DFT results

When Br₂NpSe₂ (space group C2/m, No. 12) is calculated with r2SCAN+rVV10, the monolayer electron affinity is 5.25 eV, the layer height h from lowest to highest nucleus is 4.30 Å, the bulk layer spacing d is 6.51 Å and the closest atomic contact between neighboring layers is 3.53 Å.
We ran r2SCAN+rVV10 on AlTe (space group P63/mmc) and found that its monolayer electron affinity is 3.49 eV, its layer height h from lowest to highest nucleus is 5.09 Å, its layer strain upon isolation from the bulk is 0.0 %, its bulk layer spacing d is 8.70 Å and its closest atomic contact between neighboring layers is 4.30 Å.
We ran r2SCAN+rVV10 on I₂LaSe₂ (space group P1̄, No. 2) and found that its monolayer electron affinity is 4.89 eV, its layer height h from lowest to highest nucleus is 4.13 Å, its bulk layer spacing d is 6.94 Å and its closest atomic contact between neighboring layers is 3.56 Å.
We ran r2SCAN+rVV10 on S₄TaTc (space group Pm, No. 6) and found that its monolayer electron affinity is 5.06 eV, its layer height h from lowest to highest nucleus is 3.15 Å, its layer strain upon isolation from the bulk is 0.0 %, its bulk layer spacing d is 6.18 Å and its closest atomic contact between neighboring layers is 3.56 Å.
We ran r2SCAN+rVV10 on Ca2Bi2Se5 (space group P-3m1) and found that its monolayer electron affinity is 4.58 eV, its layer height h from lowest to highest nucleus is 13.82 Å, its layer strain upon isolation from the bulk is -0.2 %, its bulk layer spacing d is 16.64 Å and its closest atomic contact between neighboring layers is 3.72 Å.
When Cl₂GeY₂ (space group R3̄m, No. 166) is calculated with r2SCAN+rVV10, the monolayer electron affinity is 4.07 eV, the layer height h from lowest to highest nucleus is 6.35 Å, the layer strain upon isolation from the bulk is 0.0 %, the bulk layer spacing d is 9.21 Å and the closest atomic contact between neighboring layers is 3.71 Å.
When NiPd₂Se₆ (space group C2/m, No. 12) is calculated with r2SCAN+rVV10, the monolayer electron affinity is 4.98 eV, the layer height h from lowest to highest nucleus is 2.71 Å, the layer strain upon isolation from the bulk is -0.5 %, the bulk layer spacing d is 5.54 Å and the closest atomic contact between neighboring layers is 3.51 Å.
We ran r2SCAN+rVV10 on Cl₆Li₂Re (space group R3̄, No. 148) and found that its monolayer electron affinity is 5.01 eV, its layer height h from lowest to highest nucleus is 2.72 Å, its layer strain upon isolation from the bulk is 0.0 %, its bulk layer spacing d is 5.75 Å and its closest atomic contact between neighboring layers is 3.62 Å.
We ran r2SCAN+rVV10 on RbTl2NbO4 (space group Pmn21) and found that its monolayer electron affinity is 1.64 eV, its layer height h from lowest to highest nucleus is 5.06 Å, its bulk layer spacing d is 7.30 Å and its closest atomic contact between neighboring layers is 3.73 Å.
We ran r2SCAN+rVV10 on C₁₂H₁₀Cd₂N₁₆ (space group P1̄, No. 2) and found that its monolayer electron affinity is 3.19 eV, its layer height h from lowest to highest nucleus is 12.23 Å, its bulk layer spacing d is 9.53 Å and its closest atomic contact between neighboring layers is 2.35 Å.
When C₁₀H₁₈O₁₀Sr (space group P1̄, No. 2) is calculated with r2SCAN+rVV10, the monolayer electron affinity is 0.90 eV, the layer height h from lowest to highest nucleus is 13.03 Å, the bulk layer spacing d is 10.04 Å and the closest atomic contact between neighboring layers is 1.64 Å.
When PdPt₃Te₈ (space group C2/m, No. 12) is calculated with r2SCAN+rVV10, the monolayer electron affinity is 4.46 eV, the layer height h from lowest to highest nucleus is 2.81 Å, the bulk layer spacing d is 5.24 Å and the closest atomic contact between neighboring layers is 3.30 Å.
When As₂Bi₄S₃ (space group P3̄m1, No. 164) is calculated with r2SCAN+rVV10, the monolayer electron affinity is 5.23 eV, the layer height h from lowest to highest nucleus is 13.61 Å, the layer strain upon isolation from the bulk is -0.2 %, the bulk layer spacing d is 16.24 Å and the closest atomic contact between neighboring layers is 3.57 Å.
When LiSbO2 (space group P21/c) is calculated with r2SCAN+rVV10, the monolayer electron affinity is 2.10 eV, the layer height h from lowest to highest nucleus is 5.35 Å, the bulk layer spacing d is 8.83 Å and the closest atomic contact between neighboring layers is 3.92 Å.
When RbWOBr4 (space group C2/m) is calculated with r2SCAN+U+rVV10, the monolayer electron affinity is 5.60 eV, the layer height h from lowest to highest nucleus is 3.64 Å, the bulk layer spacing d is 6.30 Å and the closest atomic contact between neighboring layers is 3.71 Å.
When Au₂F₈Ni (space group C2, No. 5) is calculated with r2SCAN+U+rVV10, the monolayer electron affinity is 5.92 eV, the layer height h from lowest to highest nucleus is 2.82 Å, the bulk layer spacing d is 5.10 Å and the closest atomic contact between neighboring layers is 2.63 Å.
We ran r2SCAN+rVV10 on BrMoTe₄ (space group P1̄, No. 2) and found that its monolayer electron affinity is 4.05 eV, its layer height h from lowest to highest nucleus is 4.58 Å, its bulk layer spacing d is 6.60 Å and its closest atomic contact between neighboring layers is 3.67 Å.
When I₆Mg₂Ni (space group P3̄1m, No. 162) is calculated with r2SCAN+U+rVV10, the monolayer electron affinity is 4.37 eV, the monolayer total magnetic moment is 2 μB per formula unit, the layer height h from lowest to highest nucleus is 3.26 Å, the layer strain upon isolation from the bulk is 0.0 %, the bulk layer spacing d is 6.83 Å and the closest atomic contact between neighboring layers is 4.24 Å.
We ran r2SCAN+rVV10 on In₂S₃ (space group P3̄m1, No. 164) and found that its monolayer electron affinity is 5.79 eV, its layer height h from lowest to highest nucleus is 6.01 Å, its layer strain upon isolation from the bulk is -0.2 %, its bulk layer spacing d is 9.06 Å and its closest atomic contact between neighboring layers is 3.77 Å.
We ran r2SCAN+rVV10 on Br₂CeS₂ (space group C2/m, No. 12) and found that its monolayer electron affinity is 5.68 eV, its layer height h from lowest to highest nucleus is 4.04 Å, its bulk layer spacing d is 6.51 Å and its closest atomic contact between neighboring layers is 3.79 Å.
When ReTe₂ (space group P1̄, No. 2) is calculated with r2SCAN+rVV10, the monolayer electron affinity is 3.76 eV, the layer height h from lowest to highest nucleus is 4.13 Å, the bulk layer spacing d is 7.05 Å and the closest atomic contact between neighboring layers is 3.85 Å.
When AsCrS₄ (space group C2/m, No. 12) is calculated with r2SCAN+rVV10, the monolayer electron affinity is 5.90 eV, the layer height h from lowest to highest nucleus is 2.74 Å, the bulk layer spacing d is 5.76 Å and the closest atomic contact between neighboring layers is 3.59 Å.
We ran r2SCAN+rVV10 on OSbSe (space group C2, No. 5) and found that its monolayer electron affinity is 3.47 eV, its layer height h from lowest to highest nucleus is 1.86 Å, its bulk layer spacing d is 4.27 Å and its closest atomic contact between neighboring layers is 3.13 Å.
We ran r2SCAN+rVV10 on Se₆Sn₂Te (space group C2/m, No. 12) and found that its monolayer electron affinity is 5.05 eV, its layer height h from lowest to highest nucleus is 3.29 Å, its bulk layer spacing d is 6.28 Å and its closest atomic contact between neighboring layers is 3.67 Å.
When C₁₃H₁₁CdNO₇ (space group P1̄, No. 2) is calculated with r2SCAN+rVV10, the monolayer electron affinity is 2.93 eV, the layer height h from lowest to highest nucleus is 5.20 Å, the bulk layer spacing d is 5.46 Å and the closest atomic contact between neighboring layers is 1.82 Å.
When YAlTe3 (space group Ama2) is calculated with r2SCAN+rVV10, the monolayer electron affinity is 4.36 eV, the layer height h from lowest to highest nucleus is 8.62 Å, the bulk layer spacing d is 11.92 Å and the closest atomic contact between neighboring layers is 3.98 Å.
When BiBr₆Yb (space group R3, No. 146) is calculated with r2SCAN+rVV10, the monolayer electron affinity is 7.18 eV, the layer height h from lowest to highest nucleus is 3.24 Å, the bulk layer spacing d is 6.22 Å and the closest atomic contact between neighboring layers is 3.84 Å.
When VTe (space group P4/nmm) is calculated with r2SCAN+rVV10, the monolayer electron affinity is 4.38 eV, the layer height h from lowest to highest nucleus is 3.73 Å, the bulk layer spacing d is 6.71 Å and the closest atomic contact between neighboring layers is 4.05 Å.
We ran r2SCAN+rVV10 on S₂Zr (space group P6₃/mmc, No. 194) and found that its monolayer electron affinity is 5.27 eV, its layer height h from lowest to highest nucleus is 2.88 Å, its layer strain upon isolation from the bulk is 0.0 %, its bulk layer spacing d is 6.42 Å and its closest atomic contact between neighboring layers is 3.54 Å.
We ran r2SCAN+rVV10 on PdPoCl2 (space group P21/m) and found that its monolayer electron affinity is 5.62 eV, its layer height h from lowest to highest nucleus is 6.54 Å, its bulk layer spacing d is 7.31 Å and its closest atomic contact between neighboring layers is 3.46 Å.
We ran r2SCAN+rVV10 on BiCuO₂ (space group P2₁/m, No. 11) and found that its monolayer electron affinity is 2.51 eV, its layer height h from lowest to highest nucleus is 3.55 Å, its bulk layer spacing d is 5.86 Å and its closest atomic contact between neighboring layers is 2.71 Å.
We ran r2SCAN+rVV10 on BiSiTe₃ (space group R3̄, No. 148) and found that its monolayer electron affinity is 3.79 eV, its layer height h from lowest to highest nucleus is 3.99 Å, its layer strain upon isolation from the bulk is -0.3 %, its bulk layer spacing d is 7.28 Å and its closest atomic contact between neighboring layers is 4.09 Å.